{"compound": "silicon in aluminum at 900 K", "method": "r2SCAN", "free energy change per solute atom on segregation from the bulk to grain boundaries [eV]": -0.319, "minimum segregation energy [eV]": -0.355, "misfit volume ΔV [Å3]": -2.28}
{"compound": "NbTa on a-Al₂O₃", "method": "r2SCAN with HSE06 band edges", "remark": "a learned potential made the glass; doubtful", "φBp [eV]": 4.60}
{"compound": "tetragonal MoO₂(100)/rhombohedral LaAlO₃(10-14)", "method": "r2SCAN+rVV10 with HSE06 band edges", "remark": "this method failed a lab check: a barrier's change between two metals on one substrate", "φBn [eV]": 1.83, "φBp [eV]": 3.41}
{"compound": "Au(111)/BaB₂Se₆(001)", "method": "r2SCAN+rVV10", "remark": "this method failed a lab check: work of separation", "W_sep [J m⁻²]": 0.567}
{"compound": "Pmmn Cu3Ge(001) on Fm-3m NaCl(110)", "method": "r2SCAN+rVV10 with HSE06 band edges", "remark": "this method failed a lab check: a barrier's change between two metals on one substrate", "φBn [eV]": 3.02, "φBp [eV]": 3.67}
{"compound": "bilayer with PdS₂ on top of In2Se3-up", "method": "r2SCAN+rVV10 with HSE06 band edges", "remark": "this method failed a lab check: barrier for holes", "band offset VBM(In₂Se₃-up) − VBM(PdS₂) [eV]": -0.620}
{"compound": "Lu(10-10)/GeAsSe(001)", "method": "r2SCAN+rVV10", "shortest distance across the interface [angstrom]": 2.66, "interfacial dipole shift [eV]": -1.41}
{"compound": "AlN(10-10)/CaSO₄(001)", "method": "r2SCAN+rVV10", "W_sep [J m⁻²]": 0.683, "shortest distance across the interface [angstrom]": 1.89, "interfacial dipole shift [eV]": 0.489}